At the r2SCAN meta-GGA level, tetragonal Mg2CdN2 (space group I4/mmm, tetragonal) shows an a-axis lattice constant of 3.135 Å, a cell parameter along the c axis of 13.12 Å, a density of 4.872 g/cc and an average nearest-neighbor distance of 2.102 Å.
At the HSE06+D3(BJ) level, HfTiS2Se2 (space group P2/m) shows a Voigt–Reuss–Hill shear modulus of 35.50 GPa, an E_VRH of 84.87 GPa and a Poisson's ratio (Hill) of 0.195.